Relaxed structures from a DFT study of the ligand transfer F* + NbCl5 → Cl* + NbFCl4, which hands Cl to a top Ga atom (originally bonded to 5 F) on GaF3(01-12) at its fivefold site

They can include metastable forms and reference structures, such as a clean host or a free molecule. Learned potentials proposed many of the starting structures, and made any amorphous part.

A slab (Cl5F144Ga48Nb), relaxed in r2SCAN+rVV10 with the first 56 atoms held:
198
Lattice="14.2072 0 0 0.9766 14.1736 0 0 0 27.5" pbc="T T F"
F 6.819 0.623 6
F 13.922 0.623 6
F 3.511 4.167 6.001
F 10.614 4.166 6
F 7.306 7.71 6
F 14.411 7.71 6
F 3.999 11.253 6
F 11.103 11.253 6
F 2.131 0.551 7.268
F 9.235 0.551 7.268
F 4.355 1.89 7.332
F 11.459 1.89 7.331
F 5.927 4.095 7.269
F 13.031 4.095 7.268
F 1.047 5.433 7.332
F 8.151 5.433 7.331
F 2.62 7.638 7.269
F 9.723 7.638 7.268
F 4.843 8.977 7.332
F 11.947 8.977 7.331
F 6.415 11.182 7.269
F 13.519 11.181 7.269
F 1.536 12.52 7.332
F 8.639 12.52 7.331
Ga 0.254 0.226 7.605
Ga 7.357 0.226 7.605
Ga 4.05 3.77 7.606
Ga 11.153 3.77 7.605
Ga 0.742 7.313 7.606
Ga 7.846 7.313 7.605
Ga 4.538 10.857 7.605
Ga 11.642 10.857 7.605
Ga 3.792 0.278 8.02
Ga 10.896 0.278 8.02
Ga 0.484 3.821 8.02
Ga 7.588 3.821 8.02
Ga 4.28 7.365 8.02
Ga 11.384 7.365 8.02
Ga 0.973 10.908 8.02
Ga 8.076 10.908 8.02
F 7.137 2.047 8.249
F 14.241 2.047 8.249
F 2.252 3.317 8.225
F 9.355 3.317 8.225
F 3.829 5.591 8.25
F 10.933 5.591 8.249
F 6.048 6.86 8.226
F 13.151 6.86 8.225
F 7.626 9.134 8.249
F 14.729 9.134 8.25
F 2.74 10.403 8.225
F 9.844 10.403 8.225
F 4.318 12.678 8.249
F 11.421 12.678 8.249
F 6.536 13.947 8.225
F 13.639 13.947 8.225
F 4.576 3.442 9.463
F 11.676 3.444 9.464
F 1.226 7.022 9.517
F 8.374 6.988 9.46
F 5.062 10.537 9.464
F 12.16 10.538 9.467
F 1.753 14.068 9.459
F 8.855 14.08 9.467
F 3.418 0.881 9.709
F 10.518 0.881 9.709
F 7.22 4.421 9.712
F 14.3 4.431 9.698
F 3.915 7.965 9.709
F 11.035 7.973 9.712
F 7.703 11.513 9.709
F 14.804 11.494 9.714
F 1.008 2.232 10.838
F 2.467 4.416 10.844
F 6.264 7.974 10.845
F 2.947 11.517 10.849
F 5.769 0.889 10.861
F 12.869 0.889 10.855
F 8.119 2.243 10.877
F 9.571 4.43 10.867
F 4.833 5.775 10.866
F 11.918 5.785 10.87
F 1.499 9.314 10.946
F 8.608 9.334 10.867
F 10.048 11.524 10.859
F 5.295 12.877 10.872
F 12.397 12.878 10.873
F 13.381 7.981 10.954
Ga 0.465 0.461 11.207
Ga 7.572 0.468 11.219
Ga 4.273 4.011 11.213
Ga 11.376 4.012 11.215
Ga 8.064 7.556 11.21
Ga 4.747 11.096 11.217
Ga 11.852 11.099 11.221
Ga 0.973 7.541 11.336
Ga 0.718 4.003 11.436
Ga 4.025 0.473 11.477
Ga 11.127 0.475 11.477
Ga 7.826 4.017 11.481
Ga 4.526 7.554 11.475
Ga 11.621 7.563 11.483
Ga 1.204 11.099 11.481
Ga 8.308 11.104 11.479
F 2.214 0.06 11.827
F 9.319 0.059 11.834
F 3.736 2.302 11.838
F 10.837 2.304 11.838
F 6.018 3.59 11.831
F 13.121 3.587 11.829
F 7.534 5.844 11.839
F 2.744 7.084 11.818
F 9.809 7.133 11.808
F 4.223 9.384 11.83
F 11.31 9.394 11.839
F 6.499 10.687 11.823
F 13.596 10.693 11.836
F 0.905 12.936 11.827
F 8.015 12.935 11.84
F 0.425 5.8 11.863
F 0.097 1.11 12.976
F 7.205 1.105 12.991
F 3.894 4.638 12.988
F 11.029 4.645 12.993
F 7.699 8.193 12.974
F 4.389 11.748 12.98
F 11.474 11.75 12.984
F 0.718 8.051 13.149
F 4.567 0.147 13.237
F 11.663 0.137 13.237
F 1.256 3.592 13.184
F 8.375 3.674 13.235
F 5.082 7.2 13.219
F 12.129 7.204 13.231
F 1.765 10.8 13.221
F 8.839 10.766 13.237
F 2.477 1.043 14.438
F 6.289 4.579 14.425
F 10.063 8.127 14.403
F 5.357 9.536 14.391
F 13.852 11.713 14.429
F 2.06 13.072 14.435
F 9.578 1.022 14.482
F 11.958 2.444 14.457
F 4.869 2.451 14.502
F 1.518 5.879 14.497
F 8.681 5.975 14.481
F 3.009 8.093 14.456
F 12.432 9.546 14.472
F 6.758 11.664 14.468
F 9.127 13.073 14.484
F 13.395 4.533 14.593
Ga 0.683 0.676 14.652
Ga 7.77 0.694 14.682
Ga 11.557 4.232 14.69
Ga 4.494 4.253 14.674
Ga 8.275 7.778 14.661
Ga 4.954 11.316 14.669
Ga 12.063 11.342 14.668
Ga 1.011 4.152 14.991
Ga 1.233 7.721 14.982
Ga 4.275 0.676 15.095
Ga 11.387 0.678 15.093
Ga 8.076 4.223 15.09
Ga 4.786 7.785 15.072
Ga 11.852 7.777 15.073
Ga 1.451 11.319 15.071
Ga 8.557 11.3 15.1
F 2.831 3.757 15.342
F 6.641 7.297 15.33
F 13.646 7.283 15.329
F 0.91 9.54 15.339
F 6.125 0.249 15.386
F 13.251 0.252 15.362
F 0.531 2.36 15.436
F 7.61 2.371 15.431
F 9.921 3.761 15.387
F 4.328 5.918 15.438
F 11.38 5.904 15.426
F 8.11 9.448 15.434
F 3.315 10.864 15.366
F 10.417 10.894 15.368
F 4.79 13.002 15.42
F 11.899 13.014 15.447
F 3.886 1.243 16.697
F 11.086 1.275 16.702
F 7.701 4.77 16.699
F 11.429 8.329 16.673
F 4.632 8.439 16.68
F 1.133 11.944 16.667
F 8.205 11.856 16.712
F 0.706 4.586 16.761
Cl 1.817 7.431 17.18
Cl 3.222 4.702 18.311
Cl 13.143 6.235 18.35
Nb 1.057 5.418 18.68
Cl 0.39 3.498 19.659
Cl 1.528 6.674 20.483

A slab (Cl5F144Ga48Nb), relaxed in r2SCAN+rVV10 with the first 56 atoms held:
198
Lattice="14.2072 0 0 0.9766 14.1736 0 0 0 27.5" pbc="T T F"
F 6.819 0.623 6
F 13.922 0.623 6
F 3.511 4.167 6.001
F 10.614 4.166 6
F 7.306 7.71 6
F 14.411 7.71 6
F 3.999 11.253 6
F 11.103 11.253 6
F 2.131 0.551 7.268
F 9.235 0.551 7.268
F 4.355 1.89 7.332
F 11.459 1.89 7.331
F 5.927 4.095 7.269
F 13.031 4.095 7.268
F 1.047 5.433 7.332
F 8.151 5.433 7.331
F 2.62 7.638 7.269
F 9.723 7.638 7.268
F 4.843 8.977 7.332
F 11.947 8.977 7.331
F 6.415 11.182 7.269
F 13.519 11.181 7.269
F 1.536 12.52 7.332
F 8.639 12.52 7.331
Ga 0.254 0.226 7.605
Ga 7.357 0.226 7.605
Ga 4.05 3.77 7.606
Ga 11.153 3.77 7.605
Ga 0.742 7.313 7.606
Ga 7.846 7.313 7.605
Ga 4.538 10.857 7.605
Ga 11.642 10.857 7.605
Ga 3.792 0.278 8.02
Ga 10.896 0.278 8.02
Ga 0.484 3.821 8.02
Ga 7.588 3.821 8.02
Ga 4.28 7.365 8.02
Ga 11.384 7.365 8.02
Ga 0.973 10.908 8.02
Ga 8.076 10.908 8.02
F 7.137 2.047 8.249
F 14.241 2.047 8.249
F 2.252 3.317 8.225
F 9.355 3.317 8.225
F 3.829 5.591 8.25
F 10.933 5.591 8.249
F 6.048 6.86 8.226
F 13.151 6.86 8.225
F 7.626 9.134 8.249
F 14.729 9.134 8.25
F 2.74 10.403 8.225
F 9.844 10.403 8.225
F 4.318 12.678 8.249
F 11.421 12.678 8.249
F 6.536 13.947 8.225
F 13.639 13.947 8.225
F 4.576 3.44 9.461
F 11.67 3.447 9.464
F 1.229 7.028 9.519
F 8.378 6.989 9.459
F 5.066 10.53 9.461
F 12.159 10.537 9.467
F 1.755 14.07 9.458
F 8.853 14.079 9.467
F 3.421 0.877 9.711
F 10.516 0.878 9.709
F 7.214 4.423 9.71
F 14.321 4.417 9.71
F 3.9 7.989 9.696
F 11.037 7.969 9.715
F 7.7 11.511 9.709
F 14.805 11.494 9.713
F 12.868 0.884 10.848
F 4.829 5.778 10.844
F 6.269 7.98 10.823
F 2.952 11.507 10.849
F 5.769 0.885 10.865
F 1.019 2.233 10.858
F 8.114 2.246 10.879
F 2.465 4.419 10.853
F 9.561 4.43 10.86
F 11.914 5.787 10.876
F 1.505 9.315 10.942
F 8.608 9.334 10.873
F 10.048 11.522 10.856
F 5.299 12.871 10.873
F 12.396 12.875 10.875
F 13.383 7.987 10.965
Ga 0.467 0.463 11.207
Ga 7.573 0.469 11.22
Ga 4.266 4.01 11.21
Ga 11.37 4.012 11.217
Ga 8.066 7.557 11.207
Ga 4.752 11.094 11.209
Ga 11.852 11.098 11.22
Ga 0.975 7.543 11.342
Ga 4.527 7.557 11.432
Ga 4.024 0.47 11.481
Ga 11.129 0.475 11.478
Ga 0.72 4.001 11.477
Ga 7.821 4.021 11.479
Ga 11.624 7.562 11.49
Ga 1.202 11.097 11.48
Ga 8.31 11.107 11.477
F 2.217 0.048 11.823
F 9.318 0.055 11.829
F 3.738 2.299 11.839
F 10.829 2.301 11.835
F 6.012 3.601 11.83
F 13.114 3.575 11.812
F 7.526 5.852 11.835
F 2.756 7.096 11.824
F 9.806 7.14 11.819
F 4.244 9.38 11.844
F 11.307 9.394 11.84
F 6.502 10.684 11.825
F 13.596 10.689 11.834
F 0.908 12.931 11.821
F 8.016 12.934 11.844
F 0.423 5.811 11.86
F 0.095 1.099 12.97
F 7.205 1.105 12.992
F 10.983 4.638 12.983
F 3.903 4.652 12.98
F 7.684 8.195 12.98
F 4.388 11.729 12.981
F 11.466 11.742 12.984
F 4.565 0.12 13.236
F 11.662 0.138 13.235
F 1.274 3.627 13.222
F 8.335 3.685 13.245
F 5.124 7.214 13.172
F 12.13 7.21 13.24
F 0.75 8.08 13.154
F 1.764 10.795 13.22
F 8.841 10.764 13.238
F 2.486 1.02 14.445
F 13.365 4.565 14.371
F 10.069 8.124 14.42
F 6.753 11.654 14.437
F 13.847 11.698 14.416
F 2.055 13.074 14.426
F 9.578 1.027 14.459
F 4.845 2.438 14.453
F 11.955 2.442 14.487
F 6.252 4.565 14.498
F 1.55 5.919 14.456
F 8.64 5.988 14.478
F 3.053 8.159 14.492
F 12.429 9.544 14.484
F 9.131 13.073 14.498
F 5.361 9.529 14.555
Ga 0.676 0.682 14.656
Ga 7.779 0.702 14.682
Ga 4.448 4.229 14.673
Ga 11.577 4.245 14.672
Ga 8.284 7.786 14.659
Ga 12.055 11.335 14.669
Ga 4.953 11.352 14.671
Ga 1.254 7.718 14.988
Ga 4.806 7.744 14.98
Ga 4.277 0.685 15.092
Ga 11.387 0.678 15.097
Ga 0.947 4.21 15.065
Ga 8.074 4.219 15.107
Ga 11.869 7.766 15.093
Ga 1.437 11.329 15.061
Ga 8.557 11.306 15.094
F 13.667 7.303 15.343
F 6.132 0.25 15.371
F 13.238 0.23 15.357
F 0.522 2.343 15.405
F 7.616 2.373 15.449
F 2.826 3.804 15.409
F 9.923 3.784 15.362
F 11.395 5.905 15.437
F 4.296 5.957 15.358
F 6.62 7.333 15.361
F 8.102 9.446 15.434
F 0.952 9.536 15.372
F 3.316 10.883 15.354
F 10.405 10.891 15.379
F 11.892 13.004 15.437
F 4.805 13.01 15.455
F 11.029 1.234 16.707
F 3.941 1.26 16.7
F 0.439 4.613 16.681
F 7.724 4.805 16.71
F 4.589 8.27 16.74
F 11.44 8.329 16.686
F 8.151 11.834 16.703
F 1.116 11.968 16.653
Cl 1.75 7.24 17.189
Cl 4.452 5.786 18.372
Cl 2.957 10.093 18.352
Nb 3.765 7.971 18.683
Cl 5.713 8.643 19.603
Cl 2.535 7.544 20.516

A slab (Cl5F144Ga48Nb), relaxed in r2SCAN+rVV10 with the first 56 atoms held:
198
Lattice="14.2072 0 0 0.9766 14.1736 0 0 0 27.5" pbc="T T F"
F 6.819 0.623 6
F 13.922 0.623 6
F 3.511 4.167 6.001
F 10.614 4.166 6
F 7.306 7.71 6
F 14.411 7.71 6
F 3.999 11.253 6
F 11.103 11.253 6
F 2.131 0.551 7.268
F 9.235 0.551 7.268
F 4.355 1.89 7.332
F 11.459 1.89 7.331
F 5.927 4.095 7.269
F 13.031 4.095 7.268
F 1.047 5.433 7.332
F 8.151 5.433 7.331
F 2.62 7.638 7.269
F 9.723 7.638 7.268
F 4.843 8.977 7.332
F 11.947 8.977 7.331
F 6.415 11.182 7.269
F 13.519 11.181 7.269
F 1.536 12.52 7.332
F 8.639 12.52 7.331
Ga 0.254 0.226 7.605
Ga 7.357 0.226 7.605
Ga 4.05 3.77 7.606
Ga 11.153 3.77 7.605
Ga 0.742 7.313 7.606
Ga 7.846 7.313 7.605
Ga 4.538 10.857 7.605
Ga 11.642 10.857 7.605
Ga 3.792 0.278 8.02
Ga 10.896 0.278 8.02
Ga 0.484 3.821 8.02
Ga 7.588 3.821 8.02
Ga 4.28 7.365 8.02
Ga 11.384 7.365 8.02
Ga 0.973 10.908 8.02
Ga 8.076 10.908 8.02
F 7.137 2.047 8.249
F 14.241 2.047 8.249
F 2.252 3.317 8.225
F 9.355 3.317 8.225
F 3.829 5.591 8.25
F 10.933 5.591 8.249
F 6.048 6.86 8.226
F 13.151 6.86 8.225
F 7.626 9.134 8.249
F 14.729 9.134 8.25
F 2.74 10.403 8.225
F 9.844 10.403 8.225
F 4.318 12.678 8.249
F 11.421 12.678 8.249
F 6.536 13.947 8.225
F 13.639 13.947 8.225
F 4.589 3.439 9.457
F 11.651 3.472 9.5
F 1.228 7.021 9.516
F 8.368 6.993 9.462
F 5.058 10.536 9.466
F 12.162 10.537 9.463
F 1.757 14.056 9.453
F 8.855 14.081 9.467
F 3.418 0.881 9.709
F 10.52 0.877 9.71
F 7.238 4.425 9.715
F 14.296 4.45 9.685
F 3.909 7.964 9.71
F 11.02 7.974 9.706
F 7.694 11.516 9.706
F 14.803 11.49 9.716
F 12.874 0.88 10.848
F 1.025 2.22 10.802
F 2.479 4.419 10.812
F 6.252 7.977 10.844
F 10.042 11.531 10.848
F 5.77 0.889 10.861
F 8.123 2.249 10.878
F 9.588 4.445 10.937
F 4.832 5.779 10.869
F 11.914 5.782 10.912
F 13.377 7.978 10.933
F 8.597 9.34 10.868
F 2.942 11.51 10.855
F 5.291 12.875 10.876
F 12.401 12.878 10.866
F 1.492 9.309 10.956
Ga 0.469 0.457 11.195
Ga 7.577 0.474 11.218
Ga 4.28 4.01 11.203
Ga 8.052 7.561 11.21
Ga 4.744 11.094 11.218
Ga 11.846 11.106 11.211
Ga 11.391 4.008 11.298
Ga 0.961 7.533 11.334
Ga 0.732 3.994 11.397
Ga 4.028 0.473 11.476
Ga 11.131 0.472 11.479
Ga 7.833 4.024 11.488
Ga 4.518 7.555 11.479
Ga 11.609 7.571 11.465
Ga 1.197 11.094 11.485
Ga 8.303 11.112 11.475
F 2.216 0.061 11.827
F 9.32 0.053 11.832
F 3.741 2.304 11.834
F 13.161 3.546 11.808
F 6.02 3.594 11.828
F 7.519 5.853 11.84
F 2.735 7.088 11.823
F 9.795 7.148 11.812
F 4.222 9.384 11.841
F 11.298 9.407 11.82
F 6.495 10.693 11.828
F 13.588 10.696 11.837
F 0.911 12.932 11.829
F 8.011 12.941 11.838
F 10.837 2.285 11.854
F 0.44 5.784 11.861
F 0.102 1.108 12.965
F 7.203 1.112 12.988
F 3.889 4.638 12.98
F 7.658 8.211 12.968
F 4.381 11.742 12.986
F 11.461 11.766 12.971
F 1.338 3.545 13.117
F 11.145 4.561 13.106
F 4.562 0.14 13.238
F 11.675 0.132 13.239
F 8.368 3.679 13.24
F 5.053 7.206 13.235
F 12.138 7.266 13.2
F 0.694 8.038 13.155
F 1.753 10.782 13.228
F 8.83 10.779 13.237
F 6.296 4.585 14.417
F 10.022 8.209 14.359
F 12.433 9.577 14.45
F 13.85 11.724 14.423
F 2.057 13.057 14.429
F 2.474 1.03 14.451
F 9.583 1.037 14.467
F 4.869 2.445 14.487
F 11.995 2.432 14.497
F 13.481 4.58 14.488
F 1.538 5.863 14.468
F 8.648 6.015 14.476
F 2.973 8.081 14.487
F 5.332 9.53 14.456
F 6.744 11.663 14.475
F 9.125 13.088 14.477
Ga 0.678 0.658 14.637
Ga 7.778 0.714 14.678
Ga 4.51 4.248 14.654
Ga 8.244 7.81 14.652
Ga 4.939 11.32 14.677
Ga 12.054 11.37 14.654
Ga 1.049 4.124 14.881
Ga 11.653 4.236 14.903
Ga 1.189 7.706 14.985
Ga 11.802 7.83 15.017
Ga 4.281 0.672 15.094
Ga 11.391 0.7 15.09
Ga 8.096 4.24 15.087
Ga 4.752 7.769 15.093
Ga 1.436 11.307 15.073
Ga 8.553 11.32 15.096
F 11.276 6.018 15.293
F 13.586 7.268 15.325
F 6.13 0.255 15.381
F 13.262 0.254 15.382
F 0.538 2.37 15.389
F 7.607 2.383 15.435
F 2.844 3.757 15.351
F 9.908 3.77 15.376
F 6.614 7.332 15.351
F 0.893 9.527 15.363
F 8.088 9.473 15.444
F 3.3 10.869 15.379
F 10.413 10.908 15.363
F 4.785 13.003 15.435
F 11.898 13.028 15.441
F 4.325 5.89 15.453
F 11.417 8.383 16.638
F 3.896 1.247 16.695
F 11.049 1.22 16.72
F 7.691 4.789 16.691
F 4.517 8.344 16.722
F 1.117 11.945 16.667
F 8.218 11.887 16.709
F 0.809 4.492 16.759
Cl 12.282 4.104 17.24
Cl 1.614 7.225 17.169
Nb 14.183 5.298 18.373
Cl 13.049 7.16 18.789
Cl 1.975 5.148 19.441
Cl 13.322 4.131 20.118

A slab (Cl5F144Ga48Nb), relaxed in r2SCAN+rVV10 with the first 56 atoms held:
198
Lattice="14.2072 0 0 0.9766 14.1736 0 0 0 27.5" pbc="T T F"
F 6.819 0.623 6
F 13.922 0.623 6
F 3.511 4.167 6.001
F 10.614 4.166 6
F 7.306 7.71 6
F 14.411 7.71 6
F 3.999 11.253 6
F 11.103 11.253 6
F 2.131 0.551 7.268
F 9.235 0.551 7.268
F 4.355 1.89 7.332
F 11.459 1.89 7.331
F 5.927 4.095 7.269
F 13.031 4.095 7.268
F 1.047 5.433 7.332
F 8.151 5.433 7.331
F 2.62 7.638 7.269
F 9.723 7.638 7.268
F 4.843 8.977 7.332
F 11.947 8.977 7.331
F 6.415 11.182 7.269
F 13.519 11.181 7.269
F 1.536 12.52 7.332
F 8.639 12.52 7.331
Ga 0.254 0.226 7.605
Ga 7.357 0.226 7.605
Ga 4.05 3.77 7.606
Ga 11.153 3.77 7.605
Ga 0.742 7.313 7.606
Ga 7.846 7.313 7.605
Ga 4.538 10.857 7.605
Ga 11.642 10.857 7.605
Ga 3.792 0.278 8.02
Ga 10.896 0.278 8.02
Ga 0.484 3.821 8.02
Ga 7.588 3.821 8.02
Ga 4.28 7.365 8.02
Ga 11.384 7.365 8.02
Ga 0.973 10.908 8.02
Ga 8.076 10.908 8.02
F 7.137 2.047 8.249
F 14.241 2.047 8.249
F 2.252 3.317 8.225
F 9.355 3.317 8.225
F 3.829 5.591 8.25
F 10.933 5.591 8.249
F 6.048 6.86 8.226
F 13.151 6.86 8.225
F 7.626 9.134 8.249
F 14.729 9.134 8.25
F 2.74 10.403 8.225
F 9.844 10.403 8.225
F 4.318 12.678 8.249
F 11.421 12.678 8.249
F 6.536 13.947 8.225
F 13.639 13.947 8.225
F 4.568 3.446 9.467
F 11.675 3.443 9.461
F 1.273 6.98 9.455
F 8.362 6.991 9.465
F 5.068 10.533 9.463
F 12.138 10.566 9.506
F 1.756 14.075 9.463
F 8.852 14.079 9.466
F 3.415 0.879 9.71
F 10.52 0.87 9.711
F 7.21 4.421 9.709
F 14.325 4.41 9.717
F 3.91 7.966 9.711
F 11.006 7.963 9.707
F 7.726 11.508 9.716
F 14.806 11.528 9.7
F 13.364 7.964 10.841
F 1.523 9.325 10.847
F 2.964 11.522 10.832
F 5.763 0.889 10.854
F 12.874 0.883 10.854
F 1.014 2.238 10.89
F 8.111 2.244 10.876
F 2.458 4.423 10.872
F 9.56 4.431 10.854
F 4.808 5.787 10.876
F 11.914 5.78 10.856
F 6.256 7.973 10.863
F 8.606 9.331 10.88
F 10.071 11.529 10.942
F 5.301 12.873 10.876
F 12.406 12.865 10.925
Ga 0.467 0.462 11.212
Ga 7.567 0.466 11.219
Ga 4.264 4.01 11.218
Ga 11.365 4.01 11.212
Ga 0.959 7.552 11.197
Ga 8.063 7.555 11.219
Ga 4.76 11.097 11.214
Ga 11.873 11.091 11.312
Ga 1.221 11.1 11.444
Ga 4.024 0.473 11.477
Ga 11.124 0.472 11.477
Ga 0.716 4.011 11.498
Ga 7.82 4.018 11.479
Ga 4.515 7.56 11.481
Ga 11.619 7.55 11.47
Ga 8.318 11.105 11.493
F 2.217 0.046 11.824
F 9.312 0.056 11.828
F 3.733 2.3 11.844
F 10.826 2.305 11.823
F 6.01 3.597 11.828
F 13.111 3.595 11.83
F 0.427 5.844 11.833
F 7.523 5.844 11.838
F 2.706 7.14 11.825
F 9.806 7.127 11.819
F 4.222 9.39 11.84
F 11.322 9.364 11.845
F 13.649 10.647 11.821
F 6.502 10.683 11.827
F 0.932 12.925 11.845
F 8.002 12.935 11.842
F 0.1 1.075 12.994
F 7.177 1.108 12.983
F 3.897 4.649 12.987
F 10.995 4.653 12.977
F 0.599 8.189 12.957
F 7.683 8.185 12.988
F 4.384 11.733 12.991
F 11.612 11.652 13.112
F 4.556 0.125 13.236
F 11.681 0.17 13.22
F 8.355 3.678 13.236
F 5.039 7.22 13.244
F 12.157 7.18 13.215
F 1.822 10.796 13.188
F 8.832 10.758 13.248
F 1.234 3.664 13.259
F 2.458 1.005 14.425
F 9.551 1.064 14.396
F 11.961 2.462 14.436
F 6.27 4.567 14.449
F 1.555 5.956 14.425
F 10.062 8.11 14.426
F 12.454 9.484 14.406
F 13.948 11.724 14.444
F 4.854 2.433 14.481
F 13.383 4.571 14.466
F 8.644 5.985 14.481
F 2.957 8.092 14.484
F 5.316 9.524 14.489
F 6.758 11.646 14.456
F 9.117 13.084 14.491
Ga 1.156 7.745 14.641
Ga 0.658 0.721 14.69
Ga 7.762 0.704 14.67
Ga 4.473 4.233 14.671
Ga 11.569 4.25 14.667
Ga 8.266 7.785 14.677
Ga 4.963 11.322 14.677
F 2.035 13.071 14.702
Ga 12.146 11.275 14.906
Ga 1.466 11.275 15.022
Ga 4.265 0.673 15.087
Ga 11.343 0.707 15.06
Ga 0.966 4.239 15.146
Ga 8.073 4.22 15.096
Ga 4.767 7.748 15.11
Ga 11.867 7.782 15.062
Ga 8.574 11.305 15.106
F 13.727 7.316 15.336
F 0.975 9.472 15.282
F 6.115 0.256 15.379
F 13.214 0.28 15.368
F 7.608 2.373 15.441
F 2.828 3.765 15.351
F 9.925 3.796 15.366
F 4.306 5.9 15.447
F 11.416 5.92 15.42
F 6.616 7.323 15.37
F 8.094 9.447 15.444
F 3.295 10.885 15.388
F 10.387 10.859 15.372
F 4.795 12.989 15.441
F 11.854 13.071 15.367
F 0.52 2.377 15.466
F 10.978 1.354 16.639
F 3.858 1.222 16.688
F 7.704 4.781 16.702
F 4.414 8.326 16.714
F 11.494 8.288 16.688
F 12.779 10.9 16.652
F 8.171 11.862 16.707
F 1.117 11.574 16.813
Cl 0.608 4.919 17.142
Cl 14.546 8.911 18.062
Cl 13.426 13.347 18.2
Nb 13.901 11.106 18.402
Cl 12.136 10.611 19.693
Cl 1.301 11.459 19.952
